With HSE (25% exact exchange in Si, 33% in Ge) defect energies with mass action, we obtain for as-grown Ge:Ga (Ga concentration 10^19.95 cm⁻³, growth at 650 °C) a log10 of the holes per cm³ of 19.95 and a supersaturation of -0.328 eV. With HSE06, we obtain for monoclinic potassium metathiosilicate (C2/m, monoclinic) a calculated band gap of 3.78 eV. With PBE, we obtain for a (0 0 1) slab of orthorhombic NbRh (Pmma, orthorhombic) a work function of 4.66 eV. Calculations on copper homoepitaxy on the (100) surface at a growth temperature of 300 K and a growth rate of 0.02 ML/s with PBE yield a terrace barrier of 0.553 eV. With PBEsol, we obtain for SiO2: α-quartz with 1 F and 2 H added, in charge state −1, structure 38e950 an energy from the start of -1.70 eV. With r2SCAN, we obtain for a (3 3 1) slab of cubic ZrAu2Hg (Fm-3m, cubic) a work function of 4.49 eV. With r2SCAN+rVV10, we obtain for a (1 1 1) slab of fcc cesium a work function of 2.14 eV. Experimentally, Cs (bcc, Im-3m) has a work function of 1.9 eV (single crystal, (111) face). Calculations on Th5N6H2 (R-3m) with HSE06 yield a calculated least direct gap of 2.84 eV. With the study of a molecule's splitting in DFT (r2SCAN, on a path from the gas that only a learned potential relaxed), we obtain for the (107) surface of La3Au4Ge4 (Immm) (remark: on (107)) a barrier to splitting gaseous H2 in r2SCAN of 0.00 eV. With r2SCAN+rVV10, we obtain for a (0 1 1) slab of α-calcium hydride a surface energy of 0.80 J/m². With optB86b-vdW, we obtain for trigonal BiSbBr6 (P312, trigonal) an energy of formation of -0.66 eV per atom. With r2SCAN, we obtain for pyrite-type zinc disulfide a net moment of 0.00 μB per atom. Calculations on rhombohedral PbBrCl3 (R3m, rhombohedral) (without spin polarization) with rev-vdW-DF2 yield a density of 3.37 g/cm³. Calculations on trigonal potassium hexafluorotitanate (P-3m1, trigonal) with r2SCAN yield a density of 3.08 g/cm³, an energy above competing phases of -58 meV/atom and a cohesive energy of 4.83 eV/atom. In experiments on K2TiF6 (P-3m1), the density is 3.012 g/cm³ (trigonal). With r2SCAN, we obtain for cubic PtSiS (P213, cubic) a volume of 16.3 Å³ per atom. With r2SCAN, we obtain for orthorhombic NdNiAl2 (Cmcm, orthorhombic) a density of 5.61 g/cm³, an energy above competing phases of -22 meV/atom and a states at Fermi level of 0.45 per eV per atom.